Calculated properties

DFT (PBE) run on orthorhombic Bi2Nb3P2Ta in Pmm2 finished: calculated band gap Eg = 0.0 eV
DFT (LDA) run on ZrTiCl8 in P-1, 2 + 2 superlattice finished: calculated band gap Eg = 2.4 eV
HSE06@PBE run on tetragonal GeO4Si in I41md finished: calculated band gap Eg = 5.0 eV
PBEsol+D3 run on BiSbSeTe2, sheet, bilayer, one layer rotated by 180°, Te directly above Se finished: calculated band gap Eg = 0.4 eV